First-principles data

Crystal & System & Theory & Remark & Fragmentation energy at 0 K [eV] \\
\hline
gas-phase dissociation Sb(OH)(OiPr)2⁺ → Sb(OH)(OiPr)⁺ + OiPr & - & ωB97M-V//ωB97X-D3(BJ) & not checked against measurements & 1.45 \\
gas-phase dissociation IrCp(vtms)⁻ (rearranged) → Ir(vtms) + Cp⁻ & vtms: vinyltrimethylsilane & ωB97M-V//ωB97X-D3(BJ) & not checked against measurements & 3.37 \\